[r2SCAN on HSE06 geometries] wurtzite GaN (P63mc), In on Ga's site next to Mn on Ga's site, charge +2, spin 1, about C1 symmetry, nucleus: Ga with 4 N at 1.92 to 2.04 Å, 3.24 Å from the atom with the most spin, mean of 2 alike: C_Q(⁶⁹Ga) = 31.8 MHz, atomic spin population (Voronoi partitioning) = 0.009 electrons